Calculated properties

non-crystalline HfSiO4, reaction Si-O + CH3OH → Si-OCH3 + H-O of one molecule with one Si-O bond, representative scissile bond of 1.62 Å, attacked Si center 4-fold coordinated by O, departing O 2-fold by Si with a bond angle of 133° | r2SCAN+rVV10 (remark: a learned potential made the glass) | calculated HOMO–LUMO gap at Γ of the initial molecule-free cell 4.64 eV | calculated band gap Eg of the simulation cell (Γ point, pre-reactive complex) 3.84 eV | calculated Γ-point band gap of the cell at the transition state 4.42 eV | calculated product-state energy gap of the cell at the Gamma point 4.28 eV
amorphous InZnO_x (In/Zn = 5/1), O atom (neighbours In at 2.08 Å (which has 5 O), In at 2.11 Å (5 O), In at 2.27 Å (6 O), In at 2.27 Å (5 O)), no defects, quench #2, broadening = 1 eV, energy calibrated to expt. ZnO peak | r2SCAN with half a core hole (remark: such values missed their lab check; a learned potential made the glass) | oxygen K-edge photoabsorption onset (defined by σ reaching 0.25 Mb) 531.61 eV | intensity-weighted mean energy of the O K-edge absorption (528–548 eV) 538.44 eV | 1st peak energy in O K-XANES (of 3 peaks) 533.7 eV | energy of the 2nd of 3 maxima in the oxygen K-edge X-ray absorption spectrum 535.6 eV | oxygen K-edge NEXAFS peak position (3rd peak out of 3) 537.7 eV
initially bare W(110), then modified (added F: 7.1 per nm²), recoil ejection of WF2 from the surface, kick along the outward normal to the group WF2 as a whole with ligands that it shared with its neighbours, which has 10 W-W and 3 F-W bonds to the surface and whose W lies 1.55 Å below the highest atom, 0.85 nm² cell at 0 K | DFT-r2SCAN (remark: this method missed its lab check on differences between elements' cohesive energies) | frozen-fragment dissociation energy for loss of neutral WF2 12.58 eV
TS for inward diffusion of O at Si-terminated IrSi(011), axes b < a < c, the most weakly bound atom of an adsorbed layer of 10.2 O atoms/nm² (8 per cell), with the others left on the surface, between its most stable site on the surface and that up to 2.15 Å deep | rev-vdW-DF2 (remark: the layer reconstructs the surface, and other reconstructions may be lower; a whole plane shifted sideways, so it may depend on the slab's size; the highest saddle may be that of a move along the surface; the saddle leads to a state with a displaced host atom) | smaller of the two oxygen normal-mode frequencies transverse to the reaction path with the host immobilized 397 1/cm | O vibrational frequency (higher of two transverse modes, frozen lattice) 662 1/cm
N2* on NH-precovered Ir(211), 9.1 NH nm⁻², in-plane cell area 1.09 nm² | r2SCAN+rVV10//rev-vdW-DF2 (remark: the same calculation in rev-vdW-DF2 missed its lab check on clean surfaces; the layer rearranges into a higher form than its reference, and a lower one may exist) | adsorption energy E_ads (negative = bound) -0.43 eV | change in adsorbate binding energy from the clean surface (positive = weakened, negative = strengthened) 0.70 eV
hydroxylated monoclinic ZrO2(-111) surface (4.5 bridging OH/nm²), S atom (bonded to H and C, and to Zr of the surface; donating an H bond to O) of intact adsorbed BuSH, surface coverage 0.75 nm⁻² | r2SCAN on r2SCAN+rVV10 geometries (remark: at best metastable, as a reacted form is lower; a bond of the surface opens) | initial-state Bader charge of S (no core hole) -0.30 e | q_Bader(S) with the core hole (hole charge included) -0.19 e | screening electrons gained by the adsorbate with the core hole (Bader count, which overstates charge transfer) 0.23
uncovered (110) surface of SnO2 with the rutile structure, ordered monolayer of the phosphonic acid C6H2F5O3P (R-PO(OH)2 → RPO3H* + H*, R = pentafluorophenyl, H* on a surface anion), packing density 2.33 molecules/nm², 1 per supercell | rev-vdW-DF2 (remark: sensitive to the slab's thickness; protons moved, so the layer isn't quite the equation's product) | average number of molecule–surface bonds 2 per molecule | average O(molecule)–Sn(surface) bond distance 2.06 Å
uncovered (111) face of rhodium, I atom (in I3Ti; bonded to Ti, and to 3 Rh of the surface; one of 2 alike) of reacted TiI4 (split into I3Ti (on Rh) and I (on Rh)), surface coverage 1.01 nm⁻² | RPBE ΔSCF on r2SCAN+rVV10 geometries (remark: its lab check passed, but had no case like this; other products may be lower) | I 3d5/2 binding energy (referenced to the Fermi level, calibrated to one measured line) 619.87 eV
the aqueous cleavage of the Si-N bond of SiF3-NHSiH3 (a cluster model of silicon nitride) by H3PO4, no further explicit waters, etchant at 1 mol/L, associative path | PBE0-D3(BJ)/SMD//B3LYP-D4 (remark: this method missed its lab check; no saddle was found, so a constrained structure stands in for it) | Gibbs free energy of the first transition state (Si-O bond formation) relative to the separated reactants at 25 °C 29.7 kJ mol⁻¹
a-InGaZnO (In:Ga:Zn = 1:3:6), O atom (bonded to 1 Ga and 3 Zn at 1.88 to 2.10 Å), defect-free, melt-quenched sample 7 | r2SCAN with semicore states (remark: such values missed their lab check; a learned potential made the glass; the sign means little, as η is near 1) | electric quadrupole coupling constant C_Q of the O-17 nucleus -1.86 MHz
silver at the coincidence-lattice interface of ruthenium (0001) with the titanium-terminated (111) face of TiN, one solute atom per 1.01 nm², with TiN strained 0.3% and 0.3% to fit a 16:13 surface-cell match at 13.9° rotation | DFT-r2SCAN (remark: not checked against measurements; an idealized interface, with no sites tried inside the TiN) | segregation energy at the most stable site, relative to a substitutional site in bulk Ru (negative = favorable segregation) -0.75 eV
one H captured at an O vacancy in the amorphous phase of In2O3 (cells of 150 atoms), sample size 7 (sites that can act as electron traps), Fermi level at EC | DFT-r2SCAN (remark: a learned potential made the glass; not checked against measurements) | fraction of sites where charge state +1 has the lowest formation energy 100 %
single Cu adatom on Al(111) with 0.25 ML Zr substituted into the top layer | transition-state theory on r2SCAN+rVV10 (remark: not checked against measurements; the adatom is metastable, as it's lower once it enters or rearranges the surface; the added element's arrangement is assumed) | surface-diffusion hop rate per path, lowest-barrier direction, 25 °C 1.1e+10 s⁻¹ | surface-diffusion hop rate per path, lowest-barrier direction, 100 °C 3.5e+10 s⁻¹ | surface-diffusion hop rate per path, lowest-barrier direction, 250 °C 1.3e+11 s⁻¹
the aqueous cleavage of the Si-N bond of SiF3-N(SiH3)2 (a cluster model of silicon nitride) by HF, 6 further explicit waters, etchant at 1 mol/L, associative path | ωB97M-V/C-PCM//B3LYP-D4 (remark: this method missed its lab check) | Gibbs free energy change from the separated reactants to the fourth intermediate (an adduct) at 25 °C -14.8 kJ mol⁻¹ | Gibbs energy change from the separated reactants to the fifth transition state (Si–N bond rupture) at 25 °C -1.1 kJ mol⁻¹ | Gibbs free energy of the product complex relative to the separated reactants at 25 °C -25.5 kJ mol⁻¹
CH3NH2* dissociation to CH3NH* and H* on Mo/Si-terminated t-MoSi2(110) | RPBE//rev-vdW-DF2 (remark: not checked against measurements) | reaction energy with each species adsorbed separately 0.31 eV
(101)-oriented α-cristobalite SiO2 with a single-silanol surface concentration of 4.9 × 10¹⁴ cm⁻², O atom (in C5O5W; bonded to C; 4.8 Å above the adsorbate-free surface's top heavy atom) of the adsorbed product of the step W(CO)6 → W(CO)5* + CO, surface coverage 0.61 nm⁻² | PBEsol ΔSCF on r2SCAN+rVV10 geometries (remark: its lab check passed, but had no case like this; the product may have lower forms) | O 1s core-level binding energy (CLBE, from the surface's pre-adsorption vacuum level, aligned to one measured peak) 537.96 eV | binding energy offset of the oxygen 1s photoemission peak from the substrate's own peak 0.01 eV
magnesium oxide in Fm-3m, substitutional C on the O site (CO), in the q = -2 charge state | r2SCAN + T-matrix (remark: not checked against measurements; the defect's scattering is probably a little low; a charged defect's resonance can depend on the cell's size) | lowest resonance frequency of phonon scattering from scattering phase shifts, sharp and broad resonances alike 7.2 THz
MgAl2O4 spinel in Fd-3m, Sb on Al's site | r2SCAN with HSE06 band edges (remark: an unsure finite-size correction; the host's gap may be too narrow) | trap level Et − Ev (2+/0) 4.09 eV | trap depth Ec − Et (2+/0) 3.09 eV
amorphous Y2O3, one Ar atom, at one cell's bottleneck, centred 1.71 Å from the nearest atom of the undisturbed glass, closest contact Ar to O 2.61 Å | rev-vdW-DF2 on r2SCAN+rVV10 geometries (remark: not checked against measurements; a learned potential made the glass; bonds of the glass change; a lower path may be missing) | permeation activation energy EP (maximum along the most favorable pathway through the glass, measured from the free gas) 4.10 eV | percolation barrier for diffusion through the glass, measured from the deepest site 2.65 eV
amorphous HfAl2O5, reaction Al-O + H2 → Al-H + H-O of one molecule with one Al-O bond, at one 1.82 Å bond picked as typical, with the attacked Al bonded to 5 O, and the leaving O to 3 Al at angles of 98° and 132° to the bond | r2SCAN+rVV10 (remark: a learned potential made the glass; other bonds change too) | ZPE correction to the energy of the reactant complex (relative to the isolated molecule and pristine glass) 0.22 eV
non-crystalline Al2SiO5, reaction Al-O + H2 → Al-H + H-O of one molecule with one Al-O bond, scission of a representative 1.74 Å bond, with 4 O around the attacked aluminum and 3 Al around the leaving oxygen, whose other bonds lie 100° and 129° from it | PBE0-D3(BJ) on r2SCAN+rVV10 geometries (remark: not checked against measurements; a learned potential made the glass; the search is unsure in glasses with a metal) | relative energy ΔE of the reactant complex (free gas + empty glass = 0) 1.00 eV
Cl-terminated Ge(100)-(2×1), one Cl per dimer atom, etch step (*Ge)GeCl3 + Br(g) → *Ge• + GeBrCl3(g) (Br• breaking the last Ge-Ge back bond; once the site has reacted with 2 Cl2), surface area of 1.28 nm² per cell | transition-state theory on r2SCAN+rVV10 (remark: this method missed its lab check on barriers; includes the strain of a crowded layer; semilocal DFT tends to lower or remove radicals' barriers) | log10 of the unimolecular rate constant in s⁻¹ at 25 °C, adsorbed state to transition state 4.8 | log10 of the unimolecular rate constant in s⁻¹ at 250 °C, adsorbed state to transition state 8.1 | log10 of the unimolecular rate constant in s⁻¹ at 600 °C, adsorbed state to transition state 9.9
carbon interstitial near the interface of nitrided SiO2 on polar 4H-SiC surfaces, 5.6 Å into the amorphous SiO2 from interface 2, the C face, (000-1), of 4H-SiC against nitrided SiO2, bonded to 2 O + 1 Si at charge +2, bonded to 1 O + 2 Si at charge -2, Fermi level at the VBM of 4H-SiC, against graphite | HISS (remark: one site in one model; not converged with the cell's size; not checked against measurements) | formation energy of the defect with charge q = +2 1.74 eV
N vacancy close to the Al0.25Ga0.75N(0001)/Al2O3 interface, d = 4.0 Å into Al0.25Ga0.75N, interface 1: Ga-polar Al0.25Ga0.75N(0001)/Al2O3 | DFT-r2SCAN (remark: one site in one model; one charge is only metastable; the same calculation in HSE06 missed its lab check) | (0/-1) charge transition level above the VBM of Al0.25Ga0.75N 3.00 eV